DFT results

1. orthorhombic BaAl4O7 (Pnma, no. 62), (010) slab, terminated by BaO over Al, from the bulk band edges: r2SCAN ionization potential (IP) 6.0 eV